## Ni-segregated Rh(111)/wz-AlN(000-1) coincidence interface, N-terminated, area per solute 0.75 nm², supercell with 4:3 surface cells, rotation angle 30°, in-plane strains in AlN of -0.1% and -0.1%
DFT-r2SCAN results
remark: not checked against measurements; an idealized interface, with no sites tried inside the AlN
free-surface segregation energy from a substitutional site in bulk Rh (negative if bound) (solute on the Rh fracture surface): -0.23 eV

## arsenic impurity at the CSL Σ5 (310)[001] symmetric tilt boundary in fcc copper, 1 solute atom per 0.81 nm²
DFT-r2SCAN results
remark: not checked against measurements
free-surface segregation energy from a substitutional site in bulk Cu (negative if bound) (solute at its most stable site on either fracture surface): -1.86 eV